DFT results

formula, symmetry, case, functional, remark, result
amorphous HfO2 film surface carrying 6.7 fluorine atoms per nm², -, "reaction Hf* + 4 F* + Al(CH3)3(g) → Hf vacancy + HfF3(CH3)(g) + AlF(CH3)2(g) at a top Hf atom (originally bonded to 5 F and 1 O), periodic surface cell, 1.19 nm² in area", r2SCAN+rVV10, "this method missed its lab check on which materials etch; one patch of a glass that a learned potential made; the surface is metastable, as it has a lower form", overall energy of reaction per atom etched 4.42 eV
hydrogenated amorphous SiCN with 39 atomic percent hydrogen (simulated as Si36N22C28H54), -, "reaction Si-N + HCl → Si-Cl + H-N of one molecule with one Si-N bond, avg. over 3 typical bond sites", r2SCAN on r2SCAN+rVV10 geometries, the same calculation in r2SCAN+rVV10 missed its lab check on reaction energies; the glass is a bond-switching model; many such bonds gave no path, "energy of reaction from the separated gas molecule and glass, negative when energetically favored -0.35 eV"
beta-Si3N4, P63/m, "Si on N's site next to interstitial O, charge 0, spin 1/2, on the N site with 3 Si at a mean 1.74 Å, about C1 symmetry, nucleus: Si with 1 O at 1.65 Å and 3 N at 1.70 to 1.81 Å, 2.64 Å from the atom with the most spin", PBEsol on HSE06 geometries, this charge is never the stable one; the isotropic part lacks core polarization, isotropic ²⁹Si hyperfine parameter A_iso 0.18 MHz; anisotropic part b of the silicon-29 hyperfine interaction (where A∥ = a + 2b) -3.06 MHz
gaseous [V(CF3)4]2, -, -, r2SCAN-D4//PBE0-D3(BJ), a ground state's spin is unsure, energy of the broken-symmetry singlet relative to the triplet 0.1 kJ mol⁻¹
gas-phase dissociative ionization e⁻ + HfCl3(NHtBu) → HfCl2(NHtBu) + Cl⁺ + 2 e⁻, -, -, ωB97M-V//ωB97X-D3(BJ), not checked against measurements, thermochemical threshold at 0 K 18.33 eV
"polar orthorhombic (Pca21) ZrO2 with Al on 6.25% of the cation sites, compensating vacancies on 1.56% of the O sites and uncompensated vacancies on 1.56% of the O sites", -, "stress-free, one quasi-random Zr30Al2O62 cell, single domain, axis 1 the long one and 3 along the polarization as counted from fluorite", DFT-HSE06, not checked against measurements, elastic stiffness coefficient c44 (Voigt notation) 73 GPa; elastic stiffness coefficient c55 (Voigt notation) 51 GPa; elastic stiffness coefficient c66 (Voigt notation) 96 GPa
reaction NiCp(NO)* → Ni(cyclo[CCHCHCHCH])(NO)* + H* on Al/Ni-terminated NiAl(110), -, -, r2SCAN+rVV10//rev-vdW-DF2, the same calculation in rev-vdW-DF2 missed its lab check, activation energy (E_a) relative to the adsorbed reactant state 1.52 eV; E_TS relative to the gas-phase reactant -0.98 eV
otherwise H-covered 4H-SiC(000-1) with bilayer steps, -, "reaction SiHCl(g) → SiHCl* (addition to dangling bonds; one Si atom bonds to the bare site) at a bare Si atom at a step's edge, a neighbouring Si bears H, 2.62 nm² cell", ωB97M-V//r2SCAN+rVV10 with a CCSD(T) cluster correction, not checked against measurements, energy of the product relative to the separated reactants -2.21 eV
gas-phase ion-pair formation e⁻ + SiMeF → SiMe⁺ + F⁻ + e⁻, -, -, B2GP-PLYP-D3(BJ)//ωB97X-D3(BJ), not checked against measurements, thermochemical threshold at 0 K 9.86 eV
reactant complex for MoCl5 + cyclo[OSiH2OSiH2OSiH2] → Mo(OSiH2OSiH2OSiH2Cl)Cl4 in the gas phase, -, doublet; second reactant: a molecular model of a siloxane ring of three Si; surface modeled: silica, ωB97X-D3(BJ), -, d(Si–Cl) for the bond formed by the reaction 3.13 angstrom; MBO of the Si–Cl bond that forms in the reaction 0.08
SiO2 on Si(001) under 1.5% biaxial compression, -, Si atom (bonded to 4 Si at 2.35 to 2.43 Å; 0.5 Å into the Si from the interface) in a stack, r2SCAN ΔSCF on HSE06 geometries, atoms' shifts narrowly missed their lab check; one small model of the interface; the frozen core made Si's shifts 12% too large in test molecules, "Si 2p core-electron binding energy shift (ΔCEBE), with the average inside the silicon set to zero 0.14 eV"
"(La,Ge):Hf0.5Zr0.5O2, tetragonal P42/nmc, 12.5% La plus 6.25% Ge cation-site substitution with compensating vacancies on 3.12% of O sites", -, "zero stress, one Hf13Zr13La4Ge2O62 special quasirandom structure (SQS)", r2SCAN+rVV10, "the tetragonal cell is distorted, and is tetragonal only on average", cell volume normalized per cation site 34.49 Å^3
Pca2_1 Hf0.5Zr0.5O2:Si with 3.12% Si on the cation sublattice and 1.56% uncompensated O vacancies on the O sublattice, -, "fully relaxed at zero stress, one Zr16Hf15SiO63 special quasirandom structure, uniform switching path that exchanges the polar and spacer layers", HSE06 on r2SCAN+rVV10 geometries, "not checked against measurements; the band's highest image may be no saddle; may be too low, as this method's own top may lie elsewhere", ferroelectric switching barrier 53.1 meV per formula unit
a-InGaZnO4 cooled at a rate of 270 × 10¹² K/s, -, "In atom (neighbours O at 2.05, 2.16, 2.20, 2.21, 2.28 and 2.30 Å; nearest metal Zn at 2.73 Å; 4.7 Å from the defect) at an O vacancy (charge +1; the missing O was bonded to 1 In, 1 Ga and 2 Zn; nearest metals Ga at 1.7 Å, In at 2.4 Å, Zn at 2.4 Å, Zn at 2.9 Å and Zn at 3.4 Å)", HSE06 on r2SCAN geometries, a learned potential made the glass; the structure isn't a minimum in HSE06; this form is never the stable one in HSE06, site-projected s spin magnetisation (PAW sphere) 0.001 electrons; p-orbital spin population in the atom's PAW sphere 0.001 electrons; d component of the site-projected spin magnetisation (PAW sphere) 0.001 electrons
hydroxylated α-quartz SiO2(0001) surface with a geminal silanol density of 9.7 OH/nm², -, "etch step (*O)2Si(OH)2 + HBr(g) → (*O)2SiBr(OH) + H2O(g) (HBr replacing OH), periodic surface cell, 1.44 nm² in area", ωB97M-V//r2SCAN+rVV10 with a CCSD(T) cluster correction, r2SCAN+rVV10 missed its lab check on barriers, "intrinsic activation energy (relative to the adsorbed reactant) 1.12 eV; TS energy relative to separated reactants 0.87 eV; barrier for the reverse step, starting from the adsorbed products 0.51 eV; overall energy barrier, desorption included (largest energy rise from any state to any later state) 1.12 eV"
the gas-phase reaction Co(acac)(cod) + NH3 → Co(NH2)(cod) + Hacac, -, "acac: acetylacetonato, cod: 1,5-cyclooctadiene", r2SCAN-D4//PBE0-D3(BJ), not checked against measurements; a ground state's spin is unsure, enthalpy change of the reaction at 298 K 144.0 kJ mol⁻¹
orthorhombic Mg5In2, "Ibam, No. 72", "relaxed using the r2SCAN functional, c the shortest axis and b the longest", HSE06 + Boltzmann transport with a constant mean free path, not checked against measurements, "Δρ_⊥/ρ_0 (orbital, averaged over three axes, Bλ = 100 T·nm) 4.6 %; Δρ_⊥/ρ_0 (orbital, averaged over three axes, Bλ = 1000 T·nm) 78 %; longitudinal orbital magnetoresistance Δρ/ρ at Bℓ = 100 T nm, averaged over three axes 2.4 %; longitudinal orbital magnetoresistance Δρ/ρ at Bℓ = 1000 T nm, averaged over three axes 27 %"
iron–lutetium neutral-atom pair in isolation, -, energetically lowest electronic state obtained, scalar-relativistic r2SCAN, -, energy gap between the two lowest electronic configurations found at 0.3 Å 0.42 eV; energy gap between the two lowest electronic configurations found at 0.35 Å 0.79 eV; energy gap between the two lowest electronic configurations found at 0.4 Å 0.58 eV; energy gap between the two lowest electronic configurations found at 0.45 Å 0.44 eV; energy gap between the two lowest electronic configurations found at 0.5 Å 0.22 eV; energy gap between the two lowest electronic configurations found at 0.6 Å 0.48 eV
the reaction CH* → C* + H* on Ni/Si-terminated NiSi(010) (axes b < a < c), -, -, harmonic transition-state theory on RPBE//rev-vdW-DF2, -, "log10 k_fwd (s⁻¹) at 200 °C 2.7; log10 k_fwd (s⁻¹) at 300 °C 4.5; log10 k_fwd (s⁻¹) at 400 °C 5.8; log10 of the reverse rate coefficient in s⁻¹ per surface site at 300 °C, for unit coverages of the reacting species 8.8"
amorphous In-Ga-Zn oxide (In:Ga:Zn = 3:1:2), -, "In atom (bonded to 4 O and 1 H; to 5 O without the defect; 1.84 Å from the defect) at an O vacancy holding one H (charge +1; as H on metal; the missing O was bonded to 3 In and 1 Zn; nearest metals Zn at 1.7 Å, In at 2.2 Å, In at 2.5 Å, In at 2.6 Å and In at 3.4 Å)", LAK on r2SCAN geometries, "such values missed their lab check, which had only other elements; a learned potential made the glass; includes a lasting rearrangement of the glass", ¹¹⁵In C_Q 180 MHz
"Mo(110), with half a layer of O in threefold hollows (2×1)", -, "band of the antisymmetric Mo-O stretch of O bonded to three Mo (the lower in wavenumber of 2 such; 8 modes per cell), computational cell 1.1 nm² in area", DFT-PBEsol, such values missed their lab check in r2SCAN+rVV10, intensity-weighted mean harmonic frequency 388 cm⁻¹
isolated slab with 6 metal-atom layers built from bulk ferroelectric Pca21 Hf0.5Zr0.5O2 in the (100) orientation, -, "polar along c, alternating Hf/Zr cation planes, lateral lattice relaxed (areas as cut), bare surfaces named after the polarization direction as cut", PBEsol on r2SCAN+rVV10 geometries, not checked against measurements, parent-crystal ΔE vs. bulk monoclinic (P21/c) 55.2 meV per cation
gas-phase silyl group transfer between Co(CH2CHCH2)(CO)3 and Si2H6 producing Co(SiH3)(CO)3 and SiH3CH2CHCH2, -, -, ωB97X-D3(BJ), -, ΔS_rxn at 298 K and 1 bar 47.1 J/(mol K); zero-point vibrational energy contribution to the heat of reaction -1.6 kJ mol⁻¹
gaseous InMe2(OtBu), -, name: (tert-butoxo)dimethylindium, binary-encounter-Bethe (BEB) theory on Hartree-Fock orbitals with an ωB97M-V threshold, not checked against measurements, total electron-impact ionization cross section at 10 eV 0.181 Å²; total electron-impact ionization cross section at 12 eV 0.743 Å²; total electron-impact ionization cross section at 15 eV 2.35 Å²; total electron-impact ionization cross section at 20 eV 7.15 Å²; total electron-impact ionization cross section at 30 eV 14.1 Å²; total electron-impact ionization cross section at 50 eV 20.4 Å²